Crystal	System	Method	Remark	Molecular E_ads, negative for exothermic adsorption [eV]
hydroxylated m-ZrO₂(1̄11) with 4.5 bridging OH/nm²	tetrakis(dimethylamido)hafnium adsorbed on a full inhibitor layer of butanal (bound by butanal + H* → C4H9O*; 3.0 per nm²), 1.33 nm² cell	ωB97M-V//r2SCAN+rVV10	not checked against measurements	-0.92